Q: What does optB88-vdW give for CaMgAgInSe₄ in I4̄?
A: The theoretical E_gap is 1.19 eV.

Q: What does AM05 give for the (112̄0) In₃Al₂P₃Sb₂ surface in R3m (8.4 Å film)?
A: The CBM depth below vacuum is 3.74 eV.

Q: What does MS1 give for neutral Heᵢ in Pd₇Ag in Fm3̄m (32-atom cell)?
A: The DOS within ~0.4 eV of EF is 1.276 states/eV per atom.

Task: estimate the DFT (LDA) result for CsTiSe₂ in C2/c.
Answer: largest atomic spin magnetic moment 0.695 μB

Q: What does DFT (r2SCAN) give for YMnNiGe2 in I-4m2?
A: The net magnetic moment μ is 0.82 μ_B/atom.

Task: estimate the hybrid DFT (HSE06) result for As_Ge (site 1 of 4) in LaYNi₂Ge₄ in C2 (1 in 16).
Answer: DOS within ~0.4 eV of EF 0.319 states/eV per atom

Q: What does DFT-PBEsol give for Ru_Ta in cubic Laves phase TaCo₂ (1 in 8)?
A: The ΔE_sub is 0.34 eV.

Task: estimate the DFT (r2SCAN) result for Mg₂Pd₅Au₅ in C2/m.
Answer: mean Au–neighbor distance (12 nearest neighbors) 2.840 Å

Task: estimate the DFT (r2SCAN) result for Zn_In in AuInSn in F4̄3m (1 in 8) (remark: doubtful).
Answer: DOS within ~0.4 eV of EF 0.299 states/eV per atom

Q: What does HSE06@PBE give for the (101̄0) magnesium monosulfide surface in P6₃mc (3.5 Å film)?
A: The CBM depth below vacuum is 3.32 eV.

Q: What does DFT-PBEsol give for Zr₄Nb₂Fe₃Zn₃ in C2/m?
A: The mean atomic volume is 16.0 Å3/atom.

Task: estimate the DFT-PBEsol result for the (11-20) surface of In3Se in R-3m (7.8 Å film) (remark: doubtful).
Answer: DOS within ~0.2 eV of EF 0.380 states/eV per atom